First-principles data

TiPt<sub>2</sub>S<sub>2</sub>Se<sub>4</sub> (P-3m1), neutral V<sub>Ti</sub>, 36-atom cell, chemical potentials of the pure elements
functional: MACE-MPA-0 (machine-learned potential)
remark: doubtful: it includes the strain energy of another functional's geometry
E<sub>form</sub>: 5.38 eV

Ni<sub>7</sub>Cu<sub>3</sub> (1 0 0) (C2/m), slab thickness = 12.3 Å
functional: r2SCAN
mean nearest-neighbour (NN) spacing: 2.438 Å
z<sub>max</sub> − z<sub>min</sub> of the slab's atomic positions: 11.09 Å
minimum distance between any two atoms: 2.402 Å

CoPdNi<sub>2</sub> (1 1 0) (P4/mmm), slab thickness = 7.3 Å
functional: HSE12s
remark: doubtful: the cells may be in different spin or electronic states, so their differences needn't come from the stated change
magnetic moment: 1.12 μB/atom

Ir<sub>2</sub>Co<sub>4</sub>Pt (1 0 0) (Imm2), slab thickness = 3.9 Å
functional: PBEsol
surface energy σ: 2.88 J m-2

Zr<sub>2</sub>NbAu (1 1 0) (P4/mmm), slab thickness = 9.7 Å
functional: rev-vdW-DF2
density of states within about 0.2 eV of the Fermi energy: 1.258 states/eV per atom

HfZrTaS6 (Cm), sheet, 2 layers
functional: rev-vdW-DF2
cleavage energy E<sub>cl</sub>: 0.37 J m-2

Rb2H2SeO2Cl4 (Cmc21), N substituting for O (3-fold site), 1 in 8
functional: r2SCAN
remark: doubtful: the cell's symmetry or starting geometry may have kept it from a lower structure
largest local magnetic moment (spin contribution): 0.172 μ_B

hexagonal GeSb<sub>4</sub>Te<sub>7</sub> (P-3m1), Ir<sub>Ge</sub>, 1 of 4 replaced
functional: PET-OMat-S (machine-learned potential)
remark: doubtful: it includes the strain energy of another functional's geometry
ΔE<sub>sub</sub>: 0.76 eV

ZnAt2 (I-42d)
functional: HSE06
calculated largest E<sub>g</sub> near the Fermi energy: 2.901 eV
calculated E<sub>gap</sub> (HOMO-LUMO): 2.901 eV

W<sub>2</sub>S<sub>2</sub>TeSe (Imm2)
functional: PET-MAD-S 1.6+D3(BJ) (machine-learned potential)
bulk modulus B<sub>0</sub>: 53 GPa

Ti<sub>2</sub>MoMn<sub>3</sub> (P4/mmm)
functional: PBEsol+DMFT
calculated bandgap: 0.00 eV

Cd<sub>6</sub>S<sub>5</sub>Se (C222)
functional: r2SCAN
unit-cell edge length a: 5.922 Å
b: 17.75 Å
cell parameter along the c axis: 5.921 Å